First-principles data

Calculations on MgTiCu4 in Cmmm with PET-OMAD-S (machine-learned potential) yield a volume of 13.1 Å³ per atom.